With r2SCAN+rVV10, we obtain for the etch step (*CH2)SiF2(CH3) + HF(g) + H2O(g) → *CH3 + H2O(g) + SiF3(CH3)(g) (HF breaking the last Si-C back bond, with H2O as the proton's relay) on α-cristobalite SiO2(101) with 4.9 single silanols per nm² (1.63 nm² cell) (remark: this method missed its lab check on barriers) a reaction barrier with respect to the adsorbed reactant of 1.87 eV, a saddle-point energy relative to the separated reactants of 0.55 eV and a reverse barrier from the adsorbed products of 2.81 eV.